Simulation summary

Ba3 Mn2 O9 Zr1 (space group P63/mmc, no. 194) was studied in r²SCAN+U, where its Curie–Weiss θ equals -68 K.
Within r²SCAN, Ag1 Pd2 S4 (space group Fd-3m, no. 227) is found to have a Pd–S nearest-neighbor distance of 2.42 angstrom and an Ag–S nearest-neighbor distance of 2.48 angstrom.